Q: What does PBE0-D3(BJ) give for gaseous CoCp2 (remark: a ground state's spin is unsure)?
A: The energy of the quartet relative to the doublet is 14.5 kJ/mol.